* ordered BeZnS1.6Te0.4 [Cm, #8], gold at the zinc position (AuZn) (site 3 of 5), substituted fraction x = 1/10: MS-B86bl computed widest gap near the Fermi level 1.300 eV, computed gap between filled and empty levels 0.000 eV
* Ti4Mo2Si5 [C2/c, #15], carbon at the silicon position (CSi) (next to 4 Mo, 2 Si and 4 Ti), substituted fraction x = 1/20: r2SCAN+SOC density of states within about 0.4 eV of the Fermi level 0.465 states/eV per atom
* HfO2 (hafnium oxide) [P42/nmc, #137], iridium at the hafnium position (IrHf), substituted fraction x = 1/8: DFT-PBEsol net spin moment of the cell 1 μB, largest spin moment on one atom 0.534 μB
* Nb3Ni5Sb5 [C2, #5], titanium at the niobium position (TiNb) (site 1 of 2), substituted fraction x = 1/6: DFT (LDA) (remark: doubtful: it includes the strain energy of another functional's geometry) substitution energy -0.5 eV
* SrRhAuGa2 [P4/nmm]: PET-MAD-S 1.6 (machine-learned potential) elastic constant C44 31.60 GPa, Poisson's ratio (Hill average) 0.325, longitudinal speed of sound in a polycrystal 3.831 km/s, transverse speed of sound in a polycrystal 1.952 km/s, elastic Debye temperature 239.2 K
* Ru2ZnO6 [P42/mnm, #136], (001)-oriented surface, 9.1 Å thin film: HSE12s (remark: doubtful) computed band gap 0.3 eV
* YSbS3 [P21/m], (010) surface, 6.1 Å film: DFT-PBEsol electron affinity 4.5 eV
* Nb2Au [Fmmm]: optB88-vdW density of states within about 0.4 eV of the Fermi level 0.667 states/eV per atom
* TiPo [P63/mmc, #194], (11-20)-oriented surface, 9.3 Å thin film: DFT (LDA) density of states within about 0.4 eV of the Fermi level 1.288 states/eV per atom
* ordered PbS0.2Se0.4Te0.4 [C2/m, #12], (010)-oriented surface, 6.6 Å thin film: hybrid DFT (HSE06) electron affinity 4.2 eV
* Ni5AsTeSe [Cmcm, #63]: rev-vdW-DF2 density of states within about 0.4 eV of the Fermi level 0.775 states/eV per atom, energy of mixing from Ni5AsTe2 and Ni5AsSe2 in the I4/mmm structure 0.803 meV/atom
* Ir2ZnAl [P4/mmm, #123], copper at the iridium position (CuIr), substituted fraction x = 1/16: DFT (r2SCAN) (remark: doubtful: it includes the strain energy of another functional's geometry) substitution energy 0.8 eV
* FrLiZnPo2 [I-4m2, #119]: r2SCAN+D3(BJ)-ATM (remark: doubtful: it includes the strain energy of another functional's geometry) energy of formation -0.8 eV per atom
* BaBi2O4 [R-3m], sheet, 1 layer: HSE06+D3 cleavage energy 0.2 J/m²
* BiInTeS2 [Pm]: r2SCAN+D3(BJ) (remark: doubtful) hole mass (harmonic mean over directions) 0.577 m_e
* InGa3Al2As6 [P1, #1], germanium at the arsenic position (GeAs) (site 6 of 6), substituted fraction x = 1/12: DFT (LDA) (remark: doubtful: it includes the strain energy of another functional's geometry) substitution energy 1.6 eV
* Ca3ZnAl3Ge2 [P31m, #157], copper at the germanium position (CuGe), substituted fraction x = 1/6: r2SCAN+SOC (remark: doubtful: it includes the strain energy of another functional's geometry) substitution energy 1.2 eV
* Mo2RhNi [Pmmm], (110) surface, 8.8 Å film: TASK density of states within about 0.2 eV of the Fermi level 0.890 states/eV per atom
* SrMo6Se8 [R-3], Cr substituting for Mo, 1 in 12: hybrid DFT (HSE06) (remark: doubtful: it includes the strain energy of another functional's geometry) substitution energy 1.3 eV
* ScAgCuAl [F-43m, #216], neutral silver-on-aluminum antisite defect (AgAl), supercell of 32 atoms: hybrid DFT (HSE06) density of states within about 0.4 eV of the Fermi level 0.345 states/eV per atom
* SbS2 [C2/m, #12], tellurium at the antimony position (TeSb) (site 2 of 2), substituted fraction x = 1/12: GAM (remark: doubtful: it includes the strain energy of another functional's geometry) substitution energy 1.8 eV
* MoIr2Al [P4/mmm, #123], (110)-oriented surface, 4.0 Å thin film: rev-vdW-DF2 density of states within about 0.2 eV of the Fermi level 0.974 states/eV per atom
* Rh5Ni4 [I4/mmm, #139]: PBEsol+DMFT largest lasting moment of a d shell in the paramagnet 0.237 μB, largest instantaneous moment of a d shell 1.291 μB, mass enhancement of the quasiparticles 1.561
* Pd7AlGe2 [I4/mmm], (100) surface, 6.0 Å film: DFT (r2SCAN) surface energy 1.4 J/m²
* ordered Cd0.25Zn0.75Se0.5Te0.5 [R3m, #160], (11-20)-oriented surface, 10.5 Å thin film: HISS ionization potential 6.2 eV
* YbNi2Si2 [Fmmm, #69]: DFT (r2SCAN) density of states within about 0.4 eV of the Fermi level 0.574 states/eV per atom
* MgNi [P63/mmc, #194], neutral magnesium-on-nickel antisite defect (MgNi), supercell of 36 atoms: DFT-PBEsol density of states within about 0.4 eV of the Fermi level 0.700 states/eV per atom
* Pb6S3Se2Te [P-3m1], neutral Se-on-S antisite (site 2 of 2), 36-atom cell: hybrid DFT (HSE06) computed widest gap near the Fermi level 0.786 eV, computed gap between filled and empty levels 0.786 eV
* PdPtSn [P31m, #157], neutral vacancy on the tin sublattice (VSn) (next to 3 Pd and 6 Pt), supercell of 27 atoms: DFT (r2SCAN) mean outward shift of the defect site's first shell of neighbours -0.168 Å, largest shift of a host atom 0.570 Å
* Ti4MoCu3 [P4/mmm, #123]: DFT-PBEsol density of states within about 0.4 eV of the Fermi level 1.081 states/eV per atom, spin polarisation near the Fermi level 3.31 %, largest spin moment on one atom 0.555 μB
* NbTi2Te5Se [Cm, #8]: hybrid DFT (HSE06) density of states within about 0.4 eV of the Fermi level 0.412 states/eV per atom
* InGa5Al2N4P4 [P1]: DFT-PBEsol (remark: doubtful: it relaxed to a cell whose proportions differ from the given one's by over 8%) computed band gap 0.0 eV